Calculated properties

According to GGA-PBEsol, CdBi3N in Pm-3m has a heat of formation of 0.5 eV per atom.

According to optB88-vdW, WZrTa₂C₃ in No. 160 (remark: doubtful: it includes the strain energy of another functional's geometry) has a heat of formation of -0.6 eV per atom.

According to optPBE-vdW, Zn₂Ti₆C in No. 123 has a heat of formation of -0.3 eV per atom.

At the PET-MAD-S 1.6+D3(BJ) (machine-learned potential) level, Bi4Se4ICl3 in Cm shows a heat of formation of -0.8 eV per atom.

At the rMS-RPBEl level, Hg₂Ag₂P₂Se₅S₃ in No. 1 (remark: doubtful: it includes the strain energy of another functional's geometry) shows a heat of formation of -0.1 eV per atom.

At the DFT-LDA level, AlS in No. 42 shows a heat of formation of -1.0 eV per atom.

At the GGA-PBEsol level, InAuTeSe in No. 1 shows a heat of formation of -0.2 eV per atom.

At the TPSS level, Al₄GaN₂P₃ in No. 119 (remark: doubtful: it includes the strain energy of another functional's geometry) shows a heat of formation of -0.7 eV per atom.

At the vdW-DF3-opt1 level, AgV₃ in No. 65 shows a heat of formation of 0.1 eV per atom.

At the vdW-DF3-opt2 level, ZnHgSTe in No. 24 shows a heat of formation of -0.4 eV per atom.

According to SevenNet-l3i5 (machine-learned potential), WV₃ in No. 123 has a heat of formation of -0.1 eV per atom.

At the vdW-DF-cx level, SnGaZn₄Y₆ in No. 12 (remark: doubtful: it includes the strain energy of another functional's geometry) shows a heat of formation of -0.5 eV per atom.